Crystal, System, Functional, Remark, Result
clean AlN(10-10) surface after uptake of 6.5 H atoms/nm², "reaction H(g) → H(surface), 0.93 nm² slab cell", rev-vdW-DF2//r2SCAN+rVV10, not checked against measurements, mean reaction energy between zero coverage and this coverage -3.24 eV
amorphous Al2O3 with 7.2 OH per nm², "reaction C6H13S* + H2 → HexSH + H* at a full inhibitor layer of hexanethiol (bound by HexSH + OH* → C6H13S* + H2O; 4.5 per nm²), 1.11 nm² cell, gas at 10 Pa", transition-state theory on ωB97M-V//r2SCAN+rVV10, r2SCAN+rVV10 missed its lab check on layers' densities and losses; an upper limit; one patch of a glass that a learned potential made; the slab has a lower form, "log10 of the net rate per site in s⁻¹ at 150 °C, ignoring competing reactions -19.9; log10 of the net rate per site in s⁻¹ at 250 °C, ignoring competing reactions -15.5; log10 of the net rate per site in s⁻¹ at 350 °C, ignoring competing reactions -12.6; log10 of the net rate per site in s⁻¹ at 450 °C, ignoring competing reactions -10.5"